First-principles data

S4Sc4Se (C2/m) | r²SCAN | ρ × λ (worst axis) 24.7 ×10⁻¹⁶ Ω m²
ScNi2Ge2Si (I4/mmm) | r²SCAN | ρ × λ (worst axis) 19.1 ×10⁻¹⁶ Ω m²